Si(100)-(2×1) slab with one H per dimer atom, after 3.4 HCl molecules per nm² are adsorbed, removal of one surface atom as SiCl2(g), lateral cell area of 1.18 nm²
functional: r2SCAN+rVV10
remark: not checked against measurements; a rebuilt layer, which a real surface needn't reach; an upper bound
removal energy (at the easiest site found, with any ligands taken from the surface): 2.11 eV